{"compound": "Hf1 Si1 W1(100) slab", "space_group": "Pnma", "system": "3.4 Å thick", "method": "PBEsol", "density of states within about 0.2 eV of the Fermi level [states/eV per atom]": 0.920}
{"compound": "As1 Hf1 Rh1", "space_group": "Pnma", "system": "neutral vacancy on the As sublattice (V(As)), calculated in a cell of 24 atoms", "method": "r2SCAN", "density of states within about 0.4 eV of the Fermi level [states/eV per atom]": 0.369}
{"compound": "Ba3 La1 S4", "space_group": "P2/c", "method": "PBEsol", "elastic Debye temperature [K]": 269.7}
{"compound": "Ba1 In1 Pt2 Sn1(010) slab", "space_group": "P21/m", "system": "9.3 Å thick", "method": "SCAN+rVV10", "density of states within about 0.2 eV of the Fermi level [states/eV per atom]": 0.482}